Calculated properties

We ran LAK on r²SCAN geometries on a Ga atom (bonded to 4 O; 3.41 Å from the defect) at interstitial H (charge -1; as H on metal; nearest metals Ga at 1.6 Å, Zn at 2.0 Å, Zn at 2.4 Å, Ga at 3.1 Å and Zn at 3.1 Å) in melt-quenched amorphous InGaZnO4 (quench rate 3 K/ps) (remark: such values missed their lab check; a learned potential made the glass; usually not the lowest form at this charge) and found that its ⁷¹Ga C_Q is -14.0 MHz.